Computed values

An interstitial Al atom (Alᵢ) in CdI2-type hafnium disulfide (dopant-favourable growth limit, μ_Al − μ_Al(elemental) = -0.38 eV) was studied in r2SCAN+rVV10 with HSE06 band edges (remark: a lower state may be missing; not checked against measurements), where its E_f(q = +3, EF = E_VBM) equals -3.72 eV and its formation energy for EF in the middle of the band gap equals -0.94 eV.

An interstitial Cr atom (Crᵢ) in rhombohedral antimony telluride [R-3m, #166] (dopant-favourable growth limit, μ_Cr − μ_Cr(elemental) = -0.82 eV) was studied in r2SCAN+rVV10 with HSE06 band edges (remark: an unsure finite-size correction; a lower state may be missing; not checked against measurements), where its E_f(q = +1, EF = E_VBM) equals 1.19 eV and its formation energy for EF in the middle of the band gap equals 1.41 eV.

An interstitial Si atom (Siᵢ) in rhombohedral yttrium oxyfluoride [R-3m, #166] (dopant-favourable growth limit, μ_Si − μ_Si(elemental) = 0 eV) was studied in r2SCAN with HSE06 band edges (remark: a lower state may be missing; the guest may have taken a host atom's site; an unsure finite-size correction; not checked against measurements), where its E_f(q = +4, EF = E_VBM) equals -9.68 eV and its formation energy for EF in the middle of the band gap equals 3.60 eV.

Within r2SCAN with HSE06 band edges, interstitial F in beta-Ga2O3 [C2/m] (in the growth that favours it most, with chemical potentials relative to the elements of -2.69 eV for F) (remark: a lower state may be missing; the guest may have taken a host atom's site; not checked against measurements) is found to have an E_f(q = +2, EF = E_VBM) of 0.38 eV and an E_f(q = +1, EF = E_VBM) of 1.36 eV.

Within r2SCAN with HSE06 band edges, Na on Cu's site in Cu2O [Pn-3m] (in the growth that favours it most, with chemical potentials relative to the elements of -1.89 eV for Na and 0 eV for Cu) (remark: not converged with the cell's size; not checked against measurements) is found to have an E_f(q = 0, EF = E_VBM) of 0.59 eV and a formation energy for EF in the middle of the band gap of 0.59 eV.

P at the N position (P_N) in hexagonal boron nitride (optimal growth conditions for doping, P at 0 eV and N at -1.82 eV on a chemical-potential scale where the pure elements are 0) was studied in r2SCAN+rVV10 with HSE06 band edges + a polaron self-interaction correction (remark: not converged with the cell's size; not checked against measurements), where its E_f(q = +1, EF = E_VBM) equals 2.94 eV.

An interstitial Cl atom (Clᵢ) in hafnon (hafnium silicate) (dopant-favourable growth limit, μ_Cl − μ_Cl(elemental) = -1.2 eV) was studied in r2SCAN with HSE06 band edges (remark: a lower state may be missing; not checked against measurements), where its E_f(q = +2, EF = E_VBM) equals 4.14 eV, its E_f(q = +1, EF = E_VBM) equals 4.88 eV, its E_f(q = 0, EF = E_VBM) equals 7.49 eV, its E_f(q = -1, EF = E_VBM) equals 10.15 eV, its E_f(q = -2, EF = E_VBM) equals 16.63 eV and its formation energy for EF in the middle of the band gap equals 6.53 eV.

Ir at the Si position (Ir_Si) in 4H-silicon carbide (Wyckoff 2b site with 4 C neighbours, mean distance 1.89 Å, under the most favourable growth conditions, Δμ_Ir = -0.87 eV and Δμ_Si = -0.59 eV relative to the elemental phases) was studied in r2SCAN with HSE06 band edges (remark: not checked against measurements), where its E_f(q = +1, EF = E_VBM) equals 3.17 eV, its E_f(q = 0, EF = E_VBM) equals 5.08 eV, its E_f(q = -1, EF = E_VBM) equals 7.53 eV, its E_f(q = -2, EF = E_VBM) equals 10.44 eV and its formation energy for EF in the middle of the band gap equals 4.73 eV.

Within hybrid DFT (HSE06), interstitial O in Al7BN8 [Cm] (an ordered alloy, with the pure elements as reservoirs) (remark: a lower state may be missing; not checked against measurements) is found to have an E_f(q = -2, EF = E_VBM) of 4.57 eV.

Within r2SCAN with HSE06 band edges, Ru at the Al position (Ru_Al) in CuAu-ordered GaAlAs₂ (ordered alloy, under the most favorable growth conditions for the defect, Δμ_Ru = -0.6 eV and Δμ_Al = -0.88 eV relative to the elemental phases) (remark: not checked against measurements) is found to have an E_f(q = +1, EF = E_VBM) of 1.57 eV, an E_f(q = 0, EF = E_VBM) of 2.48 eV, an E_f(q = -1, EF = E_VBM) of 3.84 eV, an E_f(q = -2, EF = E_VBM) of 5.58 eV and a formation energy for EF in the middle of the band gap of 2.48 eV.

Si on O's site in wurtzite BeO [P63mc] (in the growth that favours it most, with chemical potentials relative to the elements of 0 eV for Si and -5.95 eV for O) was studied in r2SCAN with HSE06 band edges (remark: not checked against measurements), where its E_f(q = +1, EF = E_VBM) equals 4.54 eV, its E_f(q = 0, EF = E_VBM) equals 9.50 eV, its E_f(q = -1, EF = E_VBM) equals 15.39 eV and its E_f(q = -2, EF = E_VBM) equals 22.11 eV.

P at the O position (P_O) in monoclinic HZO [P2₁, #4] (chemically ordered alloy, host site 2a with 2 Zr/1 Hf/1 O coordination, d_avg = 2.21 Å, in the growth limit that most favors the defect, μ_P = 0 eV and μ_O = -3.99 eV vs. the elements) was studied in r2SCAN with HSE06 band edges (remark: an unsure finite-size correction; not checked against measurements), where its E_f(q = +5, EF = E_VBM) equals -9.24 eV and its E_f(q = +4, EF = E_VBM) equals -6.08 eV.